DFT results

Formula  Symmetry  System  Theory  Remark  Result
alpha-Al2O3  R-3c  C on Al's site next to La on Al's site, charge 0, spin 1/2, about C1 symmetry, nucleus: O with 3 Al at 1.79 to 1.84 Å, 2.45 Å from the atom with the most spin  PBEsol on HSE06 geometries  -  isotropic ¹⁷O hyperfine coupling a -18.5 MHz; axial ¹⁷O hyperfine coupling b (A∥ = a + 2b) -6.18 MHz; quadrupole coupling eQVzz/h of ¹⁷O 3.44 MHz; net spin on the atom (in its Voronoi cell) 0.040 electrons
hafnium(IV) silicate  I4$_1$/amd  $\mathrm{Ti_{Hf}}$–$\mathrm{V_{O}}$ pair, charge -2, spin 1, about Cs symmetry, nucleus: O with 1 Si at 1.69 Å and 2 Hf at 2.14 to 2.22 Å, 3.97 Å from the atom with the most spin  DD-PBE0 on HSE06 geometries  -  isotropic ¹⁷O hyperfine coupling a 3.94 MHz; axial ¹⁷O hyperfine coupling b (A∥ = a + 2b) -0.19 MHz; quadrupole coupling eQVzz/h of ¹⁷O -2.67 MHz; net spin on the atom (in its Voronoi cell) -0.002 electrons
alpha-quartz silicon(IV) oxide  -  $\mathrm{Sn_{Si}}$–$\mathrm{Sn_{Si}}$ pair, charge -1, spin 1/2, about C1 symmetry, nucleus: O with 1 Si at 1.60 Å and 1 Sn at 1.97 Å, 3.86 Å from the atom with the most spin  DD-PBE0 on HSE06 geometries  a lower, rearranged state exists  isotropic ¹⁷O hyperfine coupling a -78.3 MHz; axial ¹⁷O hyperfine coupling b (A∥ = a + 2b) -14.6 MHz; quadrupole coupling eQVzz/h of ¹⁷O -4.85 MHz; net spin on the atom (in its Voronoi cell) 0.094 electrons
wurtzite ZnO  P63mc  Ag on Zn's site next to a vacancy of Zn, charge -2, spin 1/2, about Cs symmetry, nucleus: O with 2 Zn at 1.89 Å and 1 Ag at 1.97 Å, 1.97 Å from the atom with the most spin  PBEsol on HSE06 geometries  -  isotropic ¹⁷O hyperfine coupling a -11.0 MHz; axial ¹⁷O hyperfine coupling b (A∥ = a + 2b) -33.4 MHz; net spin on the atom (in its Voronoi cell) 0.216 electrons
anatase titanium(IV) oxide  -  $\mathrm{N_{O}}$–$\mathrm{Y_{Ti}}$ pair, charge -1, spin 1/2, about C2v symmetry, nucleus: O with 3 Ti at 1.92 to 1.98 Å, 2.93 Å from the atom with the most spin, mean of 2 alike  r2SCAN on HSE06 geometries  this charge is never the stable one; in a test radical the isotropic part was over 25% off the all-electron value  isotropic ¹⁷O hyperfine coupling a 0.56 MHz; axial ¹⁷O hyperfine coupling b (A∥ = a + 2b) -0.34 MHz
monoclinic hafnium(IV) oxide  -  $\mathrm{C_{O}}$–$\mathrm{In_{Hf}}$ pair, charge 0, spin 1/2, on the O site with 3 Hf at a mean 2.08 Å, about C1 symmetry, nucleus: O with 2 Hf at 1.98 to 2.05 Å and 1 In at 2.16 Å, 2.78 Å from the atom with the most spin  r2SCAN on HSE06 geometries  in a test radical the isotropic part was over 25% off the all-electron value  isotropic ¹⁷O hyperfine coupling a -13.4 MHz; axial ¹⁷O hyperfine coupling b (A∥ = a + 2b) -2.93 MHz
magnesium monoxide  -  $\mathrm{B_{Mg}}$–$\mathrm{F_{O}}$ pair, charge -1, spin 1/2, about Cs symmetry, nucleus: O with 5 Mg at 1.95 to 2.06 Å, 2.56 Å from the atom with the most spin, mean of 2 alike  HSE06 hybrid DFT  -  isotropic ¹⁷O hyperfine coupling a -19.7 MHz; axial ¹⁷O hyperfine coupling b (A∥ = a + 2b) -3.21 MHz; quadrupole coupling eQVzz/h of ¹⁷O 1.44 MHz; field-gradient asymmetry η 0.41; net spin on the atom (in its Voronoi cell) 0.025 electrons; net s spin on the atom (in its PAW sphere) 0.002 electrons
cubic yttrium sesquioxide  -  $\mathrm{Sc_{Y}}$ defect, charge +1, spin 1/2, on the Y site with 6 O at a mean 2.28 Å, about C1 symmetry, nucleus: O with 1 Sc at 2.29 Å and 3 Y at 2.34 to 2.64 Å, with the most spin  r2SCAN on HSE06 geometries  in a test radical the isotropic part was over 25% off the all-electron value  isotropic ¹⁷O hyperfine coupling a -72.3 MHz; axial ¹⁷O hyperfine coupling b (A∥ = a + 2b) -93.9 MHz
HfZrO4  Pc  Al on Hf's site next to Sc on Hf's site, polar orthorhombic phase, Hf and Zr in alternate (001) planes, charge -1, spin 1/2, about C1 symmetry, nucleus: O with 1 Al at 1.91 Å, 1 Zr at 2.33 Å and 1 Sc at 2.58 Å, with the most spin  PBEsol on HSE06 geometries  this charge is never the stable one  isotropic ¹⁷O hyperfine coupling a -27.2 MHz; axial ¹⁷O hyperfine coupling b (A∥ = a + 2b) -92.2 MHz; quadrupole coupling eQVzz/h of ¹⁷O -9.28 MHz; net spin on the atom (in its Voronoi cell) 0.615 electrons
rutile germanium(IV) oxide  -  $\mathrm{Al_{Ge}}$–$\mathrm{V_{O}}$ pair, charge 0, spin 1/2, about C2v symmetry, nucleus: O with 3 Ge at 1.88 to 1.90 Å, 1.9 Å from the atom with the most spin, mean of 4 alike  PBEsol on HSE06 geometries  this charge is never the stable one  isotropic ¹⁷O hyperfine coupling a -47.0 MHz; axial ¹⁷O hyperfine coupling b (A∥ = a + 2b) -4.51 MHz; quadrupole coupling eQVzz/h of ¹⁷O 7.79 MHz; net spin on the atom (in its Voronoi cell) 0.037 electrons
hexagonal La2O3  P-3m1  N on O's site next to Si on La's site, charge +3, spin 1/2, on the O site with 4 La at a mean 2.39 Å, about C1 symmetry, nucleus: O with 1 N at 1.36 Å and 4 La at 2.71 to 3.03 Å, 1.36 Å from the atom with the most spin  r2SCAN on HSE06 geometries  in a test radical the isotropic part was over 25% off the all-electron value  isotropic ¹⁷O hyperfine coupling a -43.1 MHz; axial ¹⁷O hyperfine coupling b (A∥ = a + 2b) -47.4 MHz
beta-Ga2O3  C2/m  Al on Ga's site next to Fe on Ga's site, charge 0, spin 5/2, on the Ga site with 6 O at a mean 2.00 Å and the Ga site with 6 O at a mean 2.00 Å, about C1 symmetry, nucleus: O with 3 Ga at 1.86 to 2.08 Å and 1 Fe at 2.05 Å, 2.05 Å from the atom with the most spin  r2SCAN on HSE06 geometries  in a test radical the isotropic part was over 25% off the all-electron value  isotropic ¹⁷O hyperfine coupling a -11.4 MHz; axial ¹⁷O hyperfine coupling b (A∥ = a + 2b) -3.04 MHz
baddeleyite (zirconium(IV) oxide)  -  vanadium atom occupying a Zr lattice site, charge -1, spin 1, about C1 symmetry, nucleus: O with 3 Zr at 2.13 to 2.21 Å and 1 V at 2.33 Å, 2.33 Å from the atom with the most spin  DD-PBE0 on HSE06 geometries  -  isotropic ¹⁷O hyperfine coupling a 1.21 MHz; axial ¹⁷O hyperfine coupling b (A∥ = a + 2b) 0.81 MHz; quadrupole coupling eQVzz/h of ¹⁷O -0.48 MHz; net spin on the atom (in its Voronoi cell) 0.000 electrons
tetragonal SrTiO3  I4/mcm  Ag on Ti's site, charge -2, spin 1/2, about Ci symmetry, nucleus: O with 1 Ti at 1.84 Å, 1 Ag at 2.07 Å and 4 Sr at 2.61 to 2.94 Å, 2.07 Å from the atom with the most spin, mean of 2 alike  DD-PBE0 on HSE06 geometries  some of the distortion may be the host's own  isotropic ¹⁷O hyperfine coupling a -71.9 MHz; axial ¹⁷O hyperfine coupling b (A∥ = a + 2b) -19.3 MHz; quadrupole coupling eQVzz/h of ¹⁷O -3.31 MHz; net spin on the atom (in its Voronoi cell) 0.117 electrons